Computed values

vacant O site near the boundary between a nitrided SiO2 film and the polar faces of the 4H polytype of SiC, 0.6 Å into the amorphous SiO2 from interface 2, the C face, (000-1), of 4H-SiC against nitrided SiO2, at a site bonded to 1 C + 1 Si
functional: r2SCAN
remark: one site in one model; the same calculation in HSE06 missed its lab check
effective correlation energy U for defect charge q = -1: 1.44 eV

N on O's site in amorphous In-Zn oxide (In:Zn = 2:1), at an O site originally bonded to Zn at 2.07 Å, Zn at 2.10 Å, In at 2.17 Å, In at 2.32 Å
functional: HSE06
remark: a learned potential made the glass; not checked against measurements, and a related check on crystals missed; a single hole may be bound too weakly; one site in one model
defect correlation energy U_eff: -0.02 eV

interstitial H near the interface of Al2O3 on As-terminated In0.5Ga0.5As(001), defect 1.2 Å deep in In0.5Ga0.5As from its bottom As-terminated (001) face (interface 2, with Al2O3), +1 state bonded to 1 As, -1 state to 1 As
functional: r2SCAN
remark: one site in one model; includes a wider rearrangement of the stack; the same calculation in HSE06 missed its lab check
effective correlation energy U for defect charge q = 0: -2.90 eV

a Si vacancy near the interface of HfO2/SiO2 on Si0.75Ge0.25(001) strained to Si, 1.7 Å into the Si0.75Ge0.25 from interface 1, the upper (001) face of Si0.75Ge0.25 against SiO2, at a site bonded to 1 Ge + 3 Si
functional: HISS
remark: one site in one model; a nearby site is lower; a lower state of another sort isn't counted; includes a wider rearrangement of the stack; not converged with the cell's size; the same calculation in HSE06 missed its lab check
effective correlation energy U for defect charge q = -1: 0.66 eV

near-interface oxygen vacancy in a-HfO2/a-InGaZn4O7, mixed Ga/Zn coordination (2 Ga, 1 Zn), 6.7 Å inside a-InGaZn4O7 from interface 1
functional: TASK
remark: one site in one model; not converged with the cell's size; a lower structure may be missing; the same calculation in HSE06 missed its lab check
effective correlation energy U for defect charge q = +1: -2.92 eV

interstitial O in amorphous InGaZnO4 of low density (5.53 g/cm³), at a site where it rests at charge 0 as a peroxide ion, with O bonded to Zn at 2.05 Å, Zn at 2.05 Å, Zn at 2.35 Å, and O bonded to Zn at 2.14 Å, In at 2.20 Å, In at 2.26 Å
functional: HSE06
remark: a learned potential made the glass; not checked against measurements, and a related check on crystals missed; a single hole may be bound too weakly; one site in one model
defect correlation energy U_eff: -0.41 eV

N_O in amorphous In-Ga oxide (In:Ga = 2:1), O site with d(O–Ga) = 1.90 Å and d(O–In) = 2.14, 2.20, 2.43 Å in the defect-free cell
functional: HSE06
remark: a learned potential made the glass; not checked against measurements, and a related check on crystals missed; a single hole may be bound too weakly; one site in one model
defect correlation energy U_eff: -0.25 eV

N_O defect in a-In-Ga-Zn-O with a cation ratio of In:Ga:Zn = 1:3:2, at an O position whose bonds measured 1.86 and 1.89 Å to Ga and 2.19 Å to In before the defect was introduced
functional: DD-PBE0
remark: a learned potential made the glass; not checked against measurements, and a related check on crystals missed; a single hole may be bound too weakly; one site in one model; includes a lasting rearrangement of the glass
defect correlation energy U_eff: -0.91 eV

oxygen interstitial (O_i) in a-In-Ga-Zn-O with In:Ga:Zn = 2:1:1, at a site where it rests at charge 0 as a peroxide ion, with O bonded to In at 2.25 Å, In at 2.38 Å, In at 2.43 Å, and O bonded to In at 2.27 Å, Ga at 2.34 Å, In at 2.47 Å
functional: HSE06 (relaxed in HSE06)
remark: a learned potential made the glass; not checked against measurements, and a related check on crystals missed; one site in one model; includes a lasting rearrangement of the glass
defect correlation energy U_eff: -0.47 eV

interstitial H near the interface of amorphous SiO2 on amorphous InGaZnO4 (model 2), depth of 3.5 Å in amorphous InGaZnO4 from interface 2, 1 O neighbor(s) in charge state +1, 1 Ga and 1 In neighbor(s) in charge state -1
functional: TASK
remark: one site in one model; not converged with the cell's size; a charge may be bound only by the small cell; its depth differs with its charge; the same calculation in HSE06 missed its lab check
effective correlation energy U for defect charge q = 0: -5.66 eV

N_O defect in a-In-Ga-Zn-O with a cation ratio of In:Ga:Zn = 1:2:1, where the host O atom was bonded to Ga at 1.84 and 1.93 Å, to In at 2.10 Å and to Zn at 2.30 Å
functional: HSE06 (relaxed in HSE06)
remark: a learned potential made the glass; not checked against measurements, and a related check on crystals missed; one site in one model
defect correlation energy U_eff: -1.17 eV

peroxide state of self-trapped holes (charge +2) in amorphous In-Ga oxide with cation ratio In:Ga = 1:1, on atoms no more than a few Å from an O site at the VB top that originally had one Ga–O bond of 1.85 Å and In–O bonds of 2.06 and 2.16 Å
functional: HISS
remark: a learned potential made the glass; not checked against measurements, and a related check on crystals missed; a single hole may be bound too weakly; one site in one model
defect correlation energy U_eff: -0.71 eV

N_O defect in amorphous In2O3, O site, first-shell In at 2.12, 2.15, 2.17 and 2.47 Å in the undefected cell
functional: DD-PBE0
remark: a learned potential made the glass; not checked against measurements, and a related check on crystals missed; a single hole may be bound too weakly; one site in one model; includes a lasting rearrangement of the glass
defect correlation energy U_eff: -0.58 eV

N_O defect in a-In-Ga-Zn-O with a cation ratio of In:Ga:Zn = 2:1:2, O site coordinated by one Zn (1.88 Å), one Ga (2.07 Å) and two In (2.16, 2.34 Å) in the pristine host
functional: HSE06
remark: a learned potential made the glass; not checked against measurements, and a related check on crystals missed; a single hole may be bound too weakly; one site in one model
defect correlation energy U_eff: -0.16 eV

peroxide state of self-trapped holes (charge +2) in amorphous In-Ga oxide with cation ratio In:Ga = 1:2, on atoms no more than a few Å from an O site at the VB top that originally had one Ga–O bond of 1.87 Å and In–O bonds of 2.02 and 2.05 Å
functional: DD-PBE0
remark: a learned potential made the glass; not checked against measurements, and a related check on crystals missed; a single hole may be bound too weakly; one site in one model
defect correlation energy U_eff: -1.23 eV

N_O in amorphous In-Zn oxide (In:Zn = 1:2), O site, first-shell In at 2.11, 2.13, 2.26 and 2.32 Å in the undefected cell
functional: HISS
remark: a learned potential made the glass; not checked against measurements, and a related check on crystals missed; a single hole may be bound too weakly; one site in one model; includes a lasting rearrangement of the glass
defect correlation energy U_eff: -1.30 eV

peroxo species hosting self-trapped holes (charge state +2) in amorphous In-Ga-Zn-O (cation composition 4:2:3), on atoms no more than a few Å from an O site at the VB top that originally had one Zn–O bond of 1.90 Å and In–O bonds of 2.04 and 2.17 Å
functional: r2SCAN
remark: a learned potential made the glass; not checked against measurements, and a related check on crystals missed; a single hole may be bound too weakly; one site in one model; the holes would rather be in the valence band
defect correlation energy U_eff: -0.34 eV

nitrogen vacancy near the interface of silicon (001) with Si4O5N2, 3-coordinated site (all Si) in amorphous Si4O5N2, 1.7 Å away from interface 1
functional: HSE06
remark: one site in one model; a lower state of another sort isn't counted; not converged with the cell's size; this method missed its lab check
effective correlation energy U for defect charge q = 0: -0.97 eV

oxygen interstitial near the heterointerface of an amorphous Al2O3 film on amorphous InGaZnO4, depth of 0.5 Å in amorphous InGaZnO4 from interface 1, 1 O neighbor(s) in charge state +2, 2 Ga and 1 Zn neighbor(s) in charge state -2
functional: r2SCAN
remark: one site in one model; includes a wider rearrangement of the stack; the defect moves or rebonds away from this site; not converged with the cell's size; the same calculation in HSE06 missed its lab check
effective correlation energy U for defect charge q = -1: -0.50 eV

N vacancy near the pseudomorphic Al0.25Ga0.75N/GaN(0001) interface, d = 0.9 Å from interface 2 into GaN, (000-1) N-face of GaN abutting Al0.25Ga0.75N, NN: 1 Al + 3 Ga
functional: HISS
remark: one site in one model; the same calculation in HSE06 missed its lab check
effective correlation energy U for defect charge q = +2: -0.16 eV
effective correlation energy U for defect charge q = +1: 2.81 eV
effective correlation energy U for defect charge q = 0: 0.16 eV

interstitial H near the interface of Si3N4 on the polar faces of Al0.25Ga0.75N, 1.2 Å into the Al0.25Ga0.75N from interface 1, the metal face, (0001), of Al0.25Ga0.75N against Si3N4, bonded to 1 N at charge +1, bonded to 2 Al + 1 Ga at charge -1
functional: HISS
remark: one site in one model; the H stays a proton, with its electrons on the stack's own atoms; its depth differs with its charge; the same calculation in HSE06 missed its lab check
effective correlation energy U for defect charge q = 0: -1.26 eV

V_O defect in the interface region of Al2O3 on GaN(0001), Ga-face (0001) GaN/a-Al2O3 interface 1, site 4.8 Å into the Al2O3, bonded to 3 Al
functional: r2SCAN
remark: one site in one model; not converged with the cell's size; a lower structure may be missing; the same calculation in HSE06 missed its lab check
effective correlation energy U for defect charge q = +1: -0.69 eV

peroxide state of self-trapped holes (charge +2) in amorphous In-Zn oxide with cation ratio In:Zn = 1:3, on atoms within a few Å of an O site at the top of the valence band, originally bonded to Zn at 1.98 Å, Zn at 1.98 Å, In at 2.07 Å, Zn at 2.14 Å
functional: HISS
remark: a learned potential made the glass; not checked against measurements, and a related check on crystals missed; a single hole may be bound too weakly; one site in one model
defect correlation energy U_eff: -1.25 eV

near-interface Ge dangling bond with three Ge back-bonds at GeO2/Ge(001), 1.4 Å deep in Ge, measured from interface 2
functional: HISS
remark: one site in one model; the same calculation in HSE06 failed its lab check on Si and SiC
effective correlation energy U for defect charge q = 0: 0.65 eV

an O vacancy near the interface of SiO2 on Si(111), 5.6 Å into the amorphous SiO2 from interface 2, at a site bonded to 2 Si
functional: HISS
remark: one site in one model; the same calculation in HSE06 missed its lab check
effective correlation energy U for defect charge q = +1: -2.11 eV

interstitial O in amorphous In-Ga-Zn oxide (In:Ga:Zn = 4:1:1), at a site where it rests at charge 0 as a peroxide ion, with O bonded to Zn at 2.04 Å, In at 2.20 Å, In at 2.46 Å, and O bonded to In at 2.10 Å, In at 2.35 Å
functional: HSE06
remark: a learned potential made the glass; not checked against measurements, and a related check on crystals missed; a single hole may be bound too weakly; one site in one model
defect correlation energy U_eff: -0.91 eV

interstitial O in amorphous In-Zn oxide (In:Zn = 1:1), at a site where it rests at charge 0 as a peroxide ion, with O bonded to Zn at 2.12 Å, In at 2.19 Å, and O bonded to In at 2.25 Å, In at 2.34 Å, In at 2.55 Å
functional: HSE06 (relaxed in HSE06)
remark: a learned potential made the glass; not checked against measurements, and a related check on crystals missed; one site in one model; includes a lasting rearrangement of the glass
defect correlation energy U_eff: -1.04 eV

vacant Si site near the interface between a SiO2 overlayer and Si0.75Ge0.25(001) constrained to the in-plane lattice of Si, 2.0 Å deep in Si0.75Ge0.25, measured from interface 2, 4-fold coordinated by Si
functional: TASK
remark: one site in one model; a nearby site is lower; a lower state of another sort isn't counted; the defect moves or rebonds away from this site; includes a wider rearrangement of the stack; the carrier is trapped on other atoms nearby; not converged with the cell's size; the same calculation in HSE06 missed its lab check
effective correlation energy U for defect charge q = 0: 2.54 eV

oxygen interstitial (O_i) in a-In-Ga-Zn-O with In:Ga:Zn = 3:2:1, at a site where it rests at charge 0 as a peroxide ion, with O bonded to In at 2.15 Å, Zn at 2.17 Å, In at 2.55 Å, and O bonded to Ga at 1.88 Å, Zn at 2.19 Å
functional: HISS
remark: a learned potential made the glass; not checked against measurements, and a related check on crystals missed; a single hole may be bound too weakly; one site in one model
defect correlation energy U_eff: -0.66 eV

an O vacancy near the interface of HfO2/SiO2 on Si(001), 0.1 Å into the amorphous HfO2 from interface 2, the first interface of SiO2 with HfO2, at a site bonded to 2 Hf + 1 Si
functional: TASK
remark: one site in one model; a nearby site is lower; a lower state of another sort isn't counted; the defect moves or rebonds away from this site; includes a wider rearrangement of the stack; not converged with the cell's size; a lower structure may be missing; the same calculation in HSE06 missed its lab check
effective correlation energy U for defect charge q = +1: -2.58 eV

interstitial molecular O2 in amorphous In-Ga-Zn-O with In:Ga:Zn of 1:1:2, at a site beside a void where it rests at charge 0 as a triplet O2 molecule, with O bonded to no metal, and O bonded to Zn at 2.36 Å, Zn at 2.44 Å
functional: r2SCAN
remark: a learned potential made the glass; not checked against measurements, and a related check on crystals missed; one site in one model
defect correlation energy U_eff: -0.12 eV

N on O's site in amorphous Ga-Zn oxide (Ga:Zn = 5:1), at an O site originally bonded to Ga at 1.80 Å, Ga at 1.83 Å, Zn at 2.03 Å
functional: r2SCAN
remark: a learned potential made the glass; not checked against measurements, and a related check on crystals missed; a single hole may be bound too weakly; one site in one model
defect correlation energy U_eff: 0.11 eV